Task: estimate the r2SCAN+rVV10 result for BaCaRhGa (R3m).
Answer: hyperbolic spectral bandwidth Δ(ħω) 0.00 eV and mean interband ε″ (800–2500 nm) 34

Q: What does DFT (r2SCAN) give for orthorhombic intermetallic Mg54Ag17 (Immm)?
A: The hyperbolic spectral bandwidth Δ(ħω) is 0.00 eV and the mean interband ε″ (800–2500 nm) is 78.